Calculated properties

W at the symmetric tilt GB in hcp Ru with boundary plane (11-21) and tilt axis [1-100], substituting for Ru, 1.19 solute atoms per nm² | r2SCAN | nearest-neighbor W-Ru distance (shortest) 2.55 Å | Bader-analysis charge state of the tungsten solute (negative = electrons gained) 0.91 e | GB expansion along the plane normal, referenced to the clean GB 0.01 Å